Computed values

Ga2AlSb3 in P31m, Pb substituting for Al, 1 in 6
functional: r2SCAN
a-axis length: 7.575 angstrom
length of lattice vector c: 7.174 angstrom
average distance from the impurity site to the 4 nearest atoms: 2.922 angstrom
relative change in volume per atom: 2.304 %

Ca-Mg compound Ca5Mg in P-62m, neutral vacant Ca site (VCa) (next to 10 Ca and 2 Mg), 36 atoms/cell
functional: PBEsol
N(E) within ~0.4 eV of E_F: 1.145 states/eV per atom

Rb3AuSn4 in Pmmn, (001) surface, 13.1 Å film
functional: HSE06
mean distance to the closest neighbouring atom: 3.131 angstrom
vertical distance between the film's topmost and bottommost nuclei: 12.38 angstrom
shortest interatomic distance: 2.704 angstrom

orthorhombic magnesium silicon nitride in Pna2_1, Si-site Au (AuSi), with 12.5% gold
functional: HSE06
theoretical largest eigenvalue gap in the neighborhood of the Fermi level: 2.453 eV
theoretical HOMO-LUMO gap: 1.502 eV
total magnetization of the cell: 3 Bohr magnetons
highest spin magnetic moment among all atomic sites: 0.742 Bohr magnetons
experiment: undoped MgSiN2 (Pna21): band gap 5.6 eV (X-ray emission and absorption)

SrSnS2 in Cm, (010) surface, 8.8 Å film
functional: MS2
theoretical lowest direct band-gap energy E_dir: 0.984 eV

hafnium titanium tin sulfide (Hf2TiSnS8) in C2/m
functional: MACE-MPA-0+D3(BJ) (machine-learned potential)
formation enthalpy: -1.31 eV/atom

GeO8Sn6 in P6_3mc
functional: HSE06
theoretical largest eigenvalue gap in the neighborhood of the Fermi level: 2.662 eV
theoretical HOMO-LUMO gap: 2.662 eV

As3GaIn3P in P3m1, (11-20) slab, 8.4 Å thick
functional: HSE06
theoretical E_g: 1.90 eV

Y-Sc-Pd-Ga compound YScPd2Ga2 in P-3m1, (11-20) slab, 6.6 Å thick
functional: WC
N(E) within ~0.2 eV of E_F: 0.956 states/eV per atom

I2PdSe in P-1, (010) slab, 12.7 Å thick
functional: HSE06
theoretical E_g: 0.30 eV

potassium mercury bismuth arsenide (KHg4Bi2As) in P4/mmm
functional: PBEsol
remark: doubtful
density ρ: 9.415 g cm⁻³
mean distance to the closest neighbouring atom: 3.030 angstrom
a-axis length: 4.862 angstrom
length of lattice vector c: 9.954 angstrom
Bi–neighbour distance averaged over the 5 closest atoms: 3.063 angstrom
As–neighbour distance averaged over the 5 closest atoms: 2.888 angstrom

Au-Cu-Sn-Bi compound Au2Cu2Sn3Bi in P3m1, (11-20) slab, 8.6 Å thick
functional: HSE06
remark: doubtful
N(E) within ~0.2 eV of E_F: 0.325 states/eV per atom

filled beta-Mn-type Mo3NPt2, (001) slab, 3.4 Å thick
functional: r2SCAN
mean distance to the closest neighbouring atom: 2.213 angstrom
vertical distance between the film's topmost and bottommost nuclei: 2.538 angstrom
shortest interatomic distance: 1.969 angstrom

Ni-Al compound Ni2Al5 in C2/c, (001) slab, 13.2 Å thick
functional: r2SCAN
workfunction: 4.47 eV

Au-Ag-Al compound AuAg4Al in Cmmm, (010) slab, 6.3 Å thick
functional: r2SCAN
mean distance to the closest neighbouring atom: 2.818 angstrom
vertical distance between the film's topmost and bottommost nuclei: 4.127 angstrom
shortest interatomic distance: 2.818 angstrom

vanadium boride (VB3) in C2/m, B-site C (C(B)) (4-fold site), site fraction 1/18
functional: LDA
N(E) within ~0.4 eV of E_F: 0.165 states/eV per atom

Hf2N2O in C2/m, (100) slab, 4.4 Å thick
functional: PBEsol
E_vac − E_VBM: 4.84 eV

Bi2S3Sb2Te3 in P2/m
functional: rVV10
remark: without LO-TO splitting
highest phonon wavenumber at q = 0 (without LO–TO splitting): 227 cm⁻¹

Al5As4Ga3P4 in Cm
functional: PBEsol
incompressibility: 71 GPa

manganese silver aluminum sulfide (Mn2Ag2AlS6) in C2/m, (010) slab, 15.2 Å thick
functional: PBEsol
workfunction: 5.40 eV

tetragonal O3SnTi, Sn-site Sb (SbSn), site fraction 1/8
functional: r2SCAN
theoretical HOMO-LUMO gap: 0.000 eV

TiNbFe4 in P-3m1, (10-10) surface, 4.0 Å film
functional: PBEsol
remark: doubtful
magnetization M: 1.06 μ_B/atom

lanthanum palladium gallium germanide (LaPd2GaGe) in P4/nmm, neutral interstitial C (C(i)), 30 atoms/cell
functional: PBEsol
N(E) within ~0.4 eV of E_F: 0.594 states/eV per atom

Sc-Rh-Ga compound ScRhGa5 in P4/mmm, neutral vacant Ga site (VGa) (12-fold site), 28 atoms/cell
functional: HSE03
N(E) within ~0.4 eV of E_F: 0.288 states/eV per atom